| formula | space group | theory | result |
|---|---|---|---|
| FePd6Al | Cmmm | r²SCAN | site moments (Fe) 3.54 μB |
| CaLa2FeO6 | C2/m | r2SCAN+U | mean spins with what they induce (Fe) 4 μB |